Calculated properties

According to r2SCAN+rVV10 on rescaled r2SCAN geometries, the point defect Cl_i in RuTi intermetallic (Pm-3m) (lowest-energy site, Cl coordinated by 2 Ru and 4 Ti, relative to gas-phase Cl2) (remark: not checked against measurements) has a solution energy E_sol excluding zero-point energy of 5.00 eV and an E_sol incl. r2SCAN ZPE of 5.06 eV. According to r2SCAN+rVV10, the reaction AlCl3(g) + H* → AlCl2* + HCl(g) (exchange with a surface group; the molecule's Cl atom bonds to the surface group's H atom, and the rest of the molecule stays on the surface) at a surface N atom on H-covered GaN(000-1) (H on three top atoms in four, 1.05 nm² cell) has a zero-point energy correction to the adsorption energy before reaction of 0.04 eV and a ZPE(separated products) − ZPE(separated reactants) of -0.14 eV. At the B3LYP-D4/C-PCM level, the second intermediate in the aqueous oxidation of the Si-H bond of SiH(NH2)2-H (a cluster model of hydrogen-rich nitride or polysilazane) by HO2⁻ (3 further explicit waters, etchant at 1 mol/L, multistep oxidation; at this point: adduct) shows an internuclear distance of the scissile Si–H bond to the leaving group of 1.487 Å, a new Si–O bond length of 1.715 Å and a ∠(new bond, bond to LG) of 99 deg. At the PBEsol level, the band of the Si-O stretch of OH bonded to Si (mixed with the bend of OH bonded to Si; motion of the slab's own bonds; the higher in wavenumber of 2 such; one mode per cell) at the reacting site before the step O-H* + O-SiH3* → (O)2SiH2* + H2 (earlier: SiH3(NiPr2) binds at O-H and loses NiPr2 as HNiPr2) on a-SiO2 (4.1 OH/nm²) (cell area 1.5 nm²) (remark: such values missed their lab check in r2SCAN+rVV10; one small patch, and a learned potential made the glass) shows a vibrational frequency in the harmonic approximation of 1051 cm⁻¹. At the HSE06 on r2SCAN+rVV10 geometries level, polar o-HfO2 with 12.5% of the cations replaced by Ce ((001) film, 0% biaxial strain, Hf28Ce4O64 SQS cell, homogeneous polarization switching via the tetragonal phase) (remark: not checked against measurements) shows a transition-state energy for polarization switching, relative to the initial polar state of 58.7 meV per formula unit. At the RPBE//rev-vdW-DF2 level, the reaction MoHCp(CO)3* → MoHCp(CO)2* + CO* on Mo(110) precovered with 9.1 CO per nm² (1.75 nm² cell) (remark: the saddle has no imaginary mode on a rigid slab; any barrier to entering the layer is left out) shows an energy of the activated complex relative to the reactant in the gas phase of -0.39 eV. According to PBEsol, a 2-atom Ni cluster on Si(111), with one H on each top Si atom (lowest form found, including any reaction with the surface) (remark: the same calculation in r2SCAN+rVV10 missed its lab check; an atom lies within the surface; the lowest form lies wholly beneath the top layer; it reacts with the surface, and a lower structure may well be missing) has a formation energy per atom with respect to bulk metal of 0.47 eV. According to HSE06 on r2SCAN geometries, an O atom (bonded to 3 In; 2.75 Å from the defect) at interstitial H (charge -1; as a hydroxyl; nearest metals In at 2.7 Å, In at 2.8 Å, Zn at 2.9 Å, In at 3.2 Å and In at 3.3 Å) in amorphous multicomponent oxide with In, Ga and Zn cations in a mole ratio of 10:1:1 (remark: such values missed their lab check; a learned potential made the glass; it may ionize in a larger cell; metals trap two of the electrons, and in HSE06 such forms are almost never as stable as charge +1) has a NQCC C_Q for ¹⁷O of 4.24 MHz. At the optB86b-vdW on r2SCAN geometries level, Fe diffusion by exchange with a vacancy in Ni2Al3 intermetallic (P-3m1) (substitutional on the Al site, paired with an Al vacancy, chemical potentials limited by the elemental phases or spontaneous vacancy formation, competing compounds neglected) (remark: the same calculation in r2SCAN missed its lab check; diffusion in real samples may be far faster) shows an E_a for diffusion, equilibrium c_v, Ni-rich of 2.76 eV and an E_a for diffusion, equilibrium c_v, Al-rich of 3.79 eV. At the BEEF-vdW + harmonic transition-state theory on rescaled rev-vdW-DF2 geometries and vibrations level, C diffusing inward at the Si-terminated MnP-type RhSi(011) surface (b<a<c axes, C at 1.3 atoms per nm², from the minimum-energy site in the 0–2.15 Å depth range to the minimum-energy site in the 2.15–4.3 Å depth range) (remark: not checked against measurements) shows a decadic logarithm of the 200 °C rate coefficient in s⁻¹ of 0.4, a decadic logarithm of the 300 °C rate coefficient in s⁻¹ of 2.7 and a decadic logarithm of the 400 °C rate coefficient in s⁻¹ of 4.3. At the r2SCAN on r2SCAN+rVV10 geometries level, one H2O molecule in GeS2 in non-crystalline form (diffusion bottleneck in a single cell, its center 2.45 Å from the closest atom of the guest-free glass, closest contact d(H–S) = 2.22 Å) (remark: not checked against measurements; a learned potential made the glass) shows a permeation barrier (highest point on the lowest-barrier path through the glass, relative to the free gas) of 0.09 eV and an E_TS − E_min for diffusion (TS: highest point of the easiest path through the glass, min: lowest-energy site) of 0.52 eV. At the HSE06 on r2SCAN geometries level, Co interstitial in a-LaAlO3 (midgap Fermi level) (remark: not checked against measurements; a learned potential made the glass) shows a ground-state charge state of 2 e. At the ωB97M-V/SMD//B3LYP-D4 level, intermediate 3 for the water-mediated scission of the Si–Ge bond in Si(OH)3–Ge(GeH3)3 (model cluster for SiGe) in aqueous solution (3 further explicit waters, in pure water, associative path; at this point: with the bond broken and a new group on the center) shows an IAO-derived charge of the silicon center of 1.95 e and an IAO partial charge of the leaving germanium atom of -0.45 e. At the PBE0-D3(BJ)//ωB97X-D3(BJ) level, the gas-phase dissociation GeF(hmds) → GeF + hmds (hmds: bis(trimethylsilyl)amido) (remark: not checked against measurements) shows a bond strength (BDE, 0 K) of 3.95 eV. According to HSE06 on r2SCAN geometries, an O atom (bonded to 2 In and 2 Zn at 2.00 to 2.40 Å) in amorphous multicomponent oxide with In, Ga and Zn cations in a mole ratio of 5:1:6 (melt-quench model no. 6, without defects) (remark: such values missed their lab check; a learned potential made the glass) has a NQCC C_Q for ¹⁷O of -1.35 MHz. At the harmonic transition-state theory on optB88-vdW//rev-vdW-DF2 level, HCl* → Cl* + H* on Si-terminated PtSi(011) (b < a < c setting) with 10.1 F/nm² preadsorbed (surface cell area 1.58 nm²) (remark: the same calculation in rev-vdW-DF2 missed its lab check on clean surfaces' barriers; the surface itself rearranges; the layer rearranges into a lower form than its reference; an adsorbed state may be short-lived; the layer has a lower arrangement that the search missed; the barrier may be far too high, as the path may not begin at the reactant's lowest pose; counts from the reactant's rearranged layer; the top may be too high, as its layer is in a higher form than the reactant's; may include a further rebuilding of the surface; the saddle is mainly another motion than the bond's breaking) shows a log10 of the forward rate constant in s⁻¹ at 200 °C of 5.4, a log10 of the forward rate constant in s⁻¹ at 300 °C of 6.3 and a log10 of the forward rate constant in s⁻¹ at 400 °C of 7.0. According to ωB97M-V/SMD//B3LYP-D4, the aqueous cleavage of the Si-H bond of SiH-H on an edge of a ten-atom cage cut from silicon and capped with H, as on a (100) face (a cluster model of silicon) by HF2⁻ with NH4⁺ (3 additional explicit water molecules, 1 M preassociated etchant, associative pathway) (remark: this method missed its lab check) has a Gibbs energy of activation at 25 °C taken as the largest increase from the reactants or any preceding minimum of 84.2 kJ/mol and a common logarithm of the transition-state theory (TST) rate per bond per second with 1 molar pre-associated etchant at 25 °C of -2.0. According to G0W0@r2SCAN + r2SCAN relaxation energies, C on O's site in α-NbO2 (I41/a) (on the 16f site with 3 Nb neighbours at a mean 2.04 Å) (remark: a lower state may be missing; a charge may not be stable; the carriers probably lie mostly on the host's atoms; not converged with the cell's size; not checked against measurements) has a transition level ε(-1/-2) measured from the VBM of 0.82 eV. According to r2SCAN molecular dynamics, one impact of a neutral 35 eV Ar atom on clean (0001)-oriented ruthenium surface (at normal incidence, aiming point 0.1 Å from the highest Ru atom, line of incidence 0.10 Å from surface Ru and 1.48 Å from Ru at a depth of 2.0 Å, substrate at 0 K, depths relative to the highest substrate atom, positive into the substrate) (remark: one trajectory, not a mean) has a potential energy gained by the system at time 34.6 fs of 6.55 eV, a potential energy gained by the system at time 44.6 fs of 13.45 eV, a potential energy gained by the system at time 54.3 fs of 10.09 eV, a potential energy gained by the system at time 63.9 fs of 10.79 eV, a potential energy gained by the system at time 104.9 fs of 19.32 eV and a potential energy gained by the system at time 649.8 fs of 8.70 eV. According to r2SCAN on HSE06 geometries, the V_Mg–Na_Mg pair in rock salt MgO (charge +1, spin 2, about C2v symmetry, nucleus: O with 6 Mg at 2.07 to 2.14 Å, 2.81 Å from the atom with the most spin, mean of 2 alike) (remark: in a test radical the isotropic part was over 25% off the all-electron value) has a ¹⁷O Fermi contact term of -2.51 MHz and an anisotropic ¹⁷O hyperfine coupling constant b (A∥ = a + 2b) of -3.06 MHz. According to PBEsol on HSE06 geometries, Ti on Zr's site next to interstitial F in monoclinic ZrO2 (P21/c) (charge -2, spin 1/2, about C1 symmetry, nucleus: F with 3 Zr at 2.21 to 2.38 Å and 5 O at 2.30 to 2.53 Å, part of the defect, 3.26 Å from the atom with the most spin) has a Voronoi atomic spin population ρ of 0.005 electrons. At the HSE06 on r2SCAN geometries level, an O atom (bonded to 1 In and 3 Zn; 2.81 Å from the defect) at interstitial H (charge +1; as a hydroxyl; nearest metals Zn at 2.4 Å, Zn at 2.5 Å, Zn at 2.6 Å, In at 2.7 Å and Zn at 3.0 Å) in amorphous indium zinc oxide with an atomic In:Zn ratio of 1:2 (remark: such values missed their lab check; a learned potential made the glass) shows a NQCC C_Q for ¹⁷O of 2.16 MHz. At the PBEsol + non-self-consistent spin-orbit coupling on rescaled r2SCAN geometries level, a free-standing [111] nanowire (d = 0.74 nm) of Mo3Al intermetallic (Pm-3n) (modeled as a periodic Al6Mo18 cell of 24 atoms) (remark: functionals differ widely on its moments) shows a Fermi-level DOS per atom of 0.743 states/(eV atom). According to HSE06//r2SCAN+rVV10, a hydroxylated tetragonal SrTiO3(001) surface with SrO termination in reconstructed form, carrying OH that bridge two Sr and lattice OH, after 5.0 HCl per nm² have adsorbed (1.21 nm² surface cell) (remark: a rebuilt layer, which a real surface needn't reach) has a surface-modification-induced change in vacuum level relative to the electrostatic potential at the slab center of 1.51 eV.